compound	symmetry	theory	ΔHf [eV/atom]
B12Ge3Li2	P4_2/mmc, tetragonal	r2SCAN meta-GGA	0.03